crystal  space group  functional  calculated VBM–CBM gap [eV]
Mg6GeO8  Fm-3m  DD-r2SCANH with spin-orbit coupling  8.19